| Formula | Space group | Case | Method | Remark | Result |
|---|---|---|---|---|---|
| Ga2TeSe | Cm | 2D form, 1 layer | PBE+D3(BJ) | - | mean NN distance 2.513 Å; vertical height h between the lowest and highest atoms 3.443 Å; unit-cell parameter a 3.932 Å; cell length b 9.892 Å |
| Pb4S3Se | Cmmm | Al on the Pb site (next to 5 S and 1 Se), under +1.5% of biaxial strain in the (001) plane ({110} on the underlying cubic axes), 25% Al | DFT (PBE) | - | doped-site bond distance d_avg, averaged over the 6 nearest neighbours 2.774 Å; change in cell volume per atom -8.850 % |
| Ba3Si6N2O12 | P-3 | - | r2SCAN+rVV10 | doubtful: it includes the strain energy of another functional's geometry | formation energy -3.02 eV per atom |
| WMn2B4 | Immm | - | PET-OMat-S (machine-learned potential) | - | mean atomic volume 8.5 Å3/atom |
| AlNbN2Br2 | Pm | sheet, 2 layers | rSCAN | doubtful | electron affinity 4.43 eV |
| AlIn2F9 | P-3m1 | - | DFT (PBEsol) | - | Debye temperature (elastic) 448.7 K |
| Hf2Se3S | P-3m1 | - | LAK | doubtful: it includes the strain energy of another functional's geometry | formation energy -1.54 eV per atom |
| θ-alumina | C2/m | N on the O site (site 2 of 3), 16.7% N | PBE+D4 | - | total spin magnetic moment of the cell 1 Bohr magnetons; largest on-site spin moment 0.877 Bohr magnetons |